Calculated properties

| Crystal | Symmetry | System | Method | Result | measured |
|---|---|---|---|---|---|
| Ni4SiB | Pnma | - | r2SCAN meta-GGA | width of the hyperbolic range of photon energy 0.00 eV; chroma C* 4; lightness L* 76; redness a* -1; yellowness b* 4; least plasma energy over polarisations 3.22 eV | - |
| Mg4MnS5 | I-4 | - | HSE06, on the structure from r²SCAN+rVV10 | electronic permittivity 3.94 | - |
| defect chalcopyrite CdIn2Te4 | I-4 | - | HSEsol | calculated band gap 1.65 eV | band gap = 1.15 eV (indirect) |
| ZrPd8In7 | Pm-3m | (110) surface | r2SCAN meta-GGA | surface energy 0.97 J/m² | - |
| As4Se5 | P21 | - | r2SCAN meta-GGA | net moment 0.00 μB per atom | - |
| Ba5SbI4 | I4/m | - | r²SCAN+rVV10 | net moment 0.00 μB per atom | - |
| AlAu6Cd8 | R-3 | - | r²SCAN, with independent particles | film's extinction coefficient k at 193 nm 1.22; film's refractive index n at 193 nm 0.86; thickness for an optical density of 3 at 193 nm 93 nm | - |
| ITe4Y5 | I4/m | - | HSE06 hybrid DFT | calculated band gap 0.00 eV | - |